Calculated properties

When the Ag_{Pd} defect (next to 12 Pd) in CoPd₃ in P4/mmm, tetragonal (1 in 24) is calculated with hybrid DFT (HSE06) (remark: doubtful), the total spin magnetic moment of the cell is 24.82 μB.
We ran DFT (r2SCAN) on the V_{N}[0] defect (next to 1 Si) in Mg₂SnSiN₄ in P222₁, orthorhombic (32-atom cell) and found that its total spin magnetic moment of the cell is 1 μB and its maximum site-projected spin moment is 0.102 μB.
When the Mg_{Ag} defect in Ag₃TaSSe₃ in R3m, rhombohedral (1 in 12) is calculated with DFT (r2SCAN), the total spin magnetic moment of the cell is 1 μB and the maximum site-projected spin moment is 0.259 μB.
When the K_{Sr} defect in brownmillerite Sr₂In₂O₅ (12.5% K) is calculated with DFT (PBEsol) (remark: doubtful: the moment doesn't fit the electron count, so bands are partly filled on this k-mesh), the total spin magnetic moment of the cell is 0.667 μB and the maximum site-projected spin moment is 0.094 μB.
We ran mBEEF on the V_{As}[0] defect in Ga₃P₂As in P6₃mc, hexagonal (36-atom cell) (remark: doubtful: the moment doesn't fit the electron count, so bands are partly filled on this k-mesh) and found that its total spin magnetic moment of the cell is 0.875 μB and its maximum site-projected spin moment is 0.112 μB.
When a neutral F interstitial in BaLaNO in Pmc21 (32-atom cell) is calculated with TM (remark: doubtful: the moment doesn't fit the electron count, so bands are partly filled on this k-mesh), the total spin magnetic moment of the cell is 0.780 μB and the maximum site-projected spin moment is 0.068 μB.
When the Mn_{Cu} defect in stannite Cu₂CdSiTe₄ (1 in 8) is calculated with DFT (PBEsol) (remark: doubtful: the moment doesn't fit the electron count, so bands are partly filled on this k-mesh), the total spin magnetic moment of the cell is 4.183 μB and the maximum site-projected spin moment is 3.634 μB.
We ran DFT-LDA on the Pb_{In} defect (site 1 of 8) in In₄P₃Sb in P1, triclinic (1 in 16) (remark: doubtful) and found that its total spin magnetic moment of the cell is 0.002 μB and its maximum site-projected spin moment is 0.000 μB.
When the Cd_{Si} defect (site 3 of 7) in 21R-silicon carbide (4.76% Cd) is calculated with r2SCAN+rVV10 (remark: doubtful: the cell isn't fully relaxed), the total spin magnetic moment of the cell is 1.988 μB and the maximum site-projected spin moment is 0.308 μB.
When boron substituting for zinc (site 1 of 2) in black ZnP2 (1 in 8) is calculated with r2SCAN+D3(BJ)-ATM (remark: doubtful: the k-mesh, or the interpolation on it, may be too coarse), the total spin magnetic moment of the cell is 0.242 μB and the maximum site-projected spin moment is 0.045 μB.
When the Te_{Br} defect in KIBr₂ in R3̄m, rhombohedral (1 in 14) is calculated with HLE16, the total spin magnetic moment of the cell is 1.026 μB and the maximum site-projected spin moment is 0.627 μB.
We ran DFT (PBEsol) on the V_{Zn}[0] defect (site 3 of 3) in Mg₂Zn₅O₇ in Imm2, orthorhombic (28-atom cell) (remark: doubtful: the moment doesn't fit the electron count, so bands are partly filled on this k-mesh) and found that its total spin magnetic moment of the cell is 1.867 μB and its maximum site-projected spin moment is 0.300 μB.
When the Cl_{Se} defect in Tl₃VSe₄ in I4̄3m, cubic (1 in 16) is calculated with DFT (PBEsol), the total spin magnetic moment of the cell is 0.999 μB and the maximum site-projected spin moment is 0.875 μB.
When the Hᵢ[0] defect in CsNaSe in P4/nmm, tetragonal (24-atom cell) is calculated with PBEsol+SOC, the total spin magnetic moment of the cell is 0.999 μB, the maximum site-projected spin moment is 0.181 μB and the largest absolute orbital contribution to an atom's magnetic moment is 0.007 μB.
When a neutral S vacancy in Zr3SSe5 in P3m1 (36-atom cell) is calculated with DFT-LDA (remark: doubtful: the moment doesn't fit the electron count, so bands are partly filled on this k-mesh), the total spin magnetic moment of the cell is 0.797 μB and the maximum site-projected spin moment is 0.095 μB.
When the V_{Cu}[0] defect (site 1 of 2) in rubidium copper trichloride (RbCuCl₃) in C2/c, monoclinic (40-atom cell) is calculated with DFT (r2SCAN), the total spin magnetic moment of the cell is 5 μB and the maximum site-projected spin moment is 0.578 μB.
When the Eu_{K} defect in KTlCl₂ in R3m, rhombohedral (1 in 7) is calculated with MGGAC, the total spin magnetic moment of the cell is 7.941 μB and the maximum site-projected spin moment is 6.614 μB.
When W substituting for Ge (site 2 of 3) in CaGe2O5 in P-1 (1 in 12) is calculated with DFT (r2SCAN), the total spin magnetic moment of the cell is 2 μB.
When the Sc_{Ge} defect in MgAgAs-type TiPtGe (1 in 8) is calculated with DFT (r2SCAN), the total spin magnetic moment of the cell is 1 μB and the maximum site-projected spin moment is 0.448 μB.
When the Inᵢ[0] defect in In₃Al₂NP₄ in Cm, monoclinic (30-atom cell) is calculated with DFT (PBEsol) (remark: doubtful: the moment doesn't fit the electron count, so bands are partly filled on this k-mesh), the total spin magnetic moment of the cell is 0.556 μB and the maximum site-projected spin moment is 0.031 μB.
When the Zr_{Ta} defect in TaCo₂Ga in Fm3̄m, cubic (1 in 8) is calculated with DFT (PBEsol) (remark: doubtful: the smearing may have much effect on the result), the total spin magnetic moment of the cell is 14.74 μB and the maximum site-projected spin moment is 0.959 μB.
When the Au_{Hg} defect in montroydite (mercury(II) oxide) (1 in 16) is calculated with r2SCAN+D3(BJ)-ATM, the total spin magnetic moment of the cell is 1 μB and the maximum site-projected spin moment is 0.368 μB.
When Na substituting for Zn in rock-salt ZnO in Fm-3m (1 in 27) is calculated with mBEEF (remark: doubtful), the total spin magnetic moment of the cell is 0.999 μB.
When the Nb_{Bi} defect (site 2 of 2) in GeBi₄Te₇ in P3̄m1, trigonal (1 in 12) is calculated with TASK, the total spin magnetic moment of the cell is 2 μB and the maximum site-projected spin moment is 1.696 μB.
We ran hybrid DFT (HSE06) on the Mg_{In} defect (site 8 of 8) in In₈PAs₃Sb₄ in Pmm2, orthorhombic (1 in 16) (remark: doubtful) and found that its total spin magnetic moment of the cell is 0.000 μB and its maximum site-projected spin moment is 0.000 μB.
We ran HSE06+D3(BJ) on a neutral Se-on-Pt antisite (site 3 of 4) in TiPt4Se8Te2 in P3m1 (45-atom cell) and found that its total spin magnetic moment of the cell is 0.166 μB and its maximum site-projected spin moment is 0.066 μB.
We ran mBEEF on Sb substituting for V in VWMoMn in F-43m (1 in 8) (remark: doubtful: the moment doesn't fit the electron count, so bands are partly filled on this k-mesh) and found that its total spin magnetic moment of the cell is 6.864 μB and its maximum site-projected spin moment is 2.912 μB.
We ran BEEF-vdW on the Re_{Mg} defect in magnesium oxide (MgO) (1 in 27) and found that its total spin magnetic moment of the cell is 0.999 μB and its maximum site-projected spin moment is 0.787 μB.
When the Xeᵢ[0] defect in HfMoO₄ in I4₁/amd, tetragonal (24-atom cell) is calculated with TASK, the total spin magnetic moment of the cell is 6.002 μB and the maximum site-projected spin moment is 1.740 μB.
When the Sr_{K} defect in KLaSiS₄ in P2₁, monoclinic (1 in 4) is calculated with DFT (r2SCAN) (remark: doubtful), the total spin magnetic moment of the cell is 0.260 μB and the maximum site-projected spin moment is 0.026 μB.
When the V_{Sb}[0] defect (site 2 of 2) in Al₅Sb₃Te₃ in Pmm2, orthorhombic (44-atom cell) is calculated with mBJ, the total spin magnetic moment of the cell is 1 μB and the maximum site-projected spin moment is 0.120 μB.
We ran hybrid DFT (HSE06) on As substituting for Se in Sr2Fe3O3Se2 in Pbam (1 in 8) and found that its total spin magnetic moment of the cell is 49 μB and its maximum site-projected spin moment is 3.840 μB.